DFT results

NaMgAlB26C6N20 [P312] | DFT-r2SCAN | energy of formation -1.0 eV per atom